Computed values

| formula | space group | functional | remark | ΔE_mix vs. R-3m LuOH and R-3m LuOF [meV atom⁻¹] |
|---|---|---|---|---|
| Lu4O4HF3 | Pm, monoclinic | OFR2 | doubtful: it includes the strain energy of another functional's geometry | 6.936 |
| Lu4O4H3F | Pm, monoclinic | OFR2 | doubtful: it includes the strain energy of another functional's geometry | 8.388 |
| Lu2O2HF | R3m, rhombohedral | AM05 | doubtful: it includes the strain energy of another functional's geometry | 14.92 |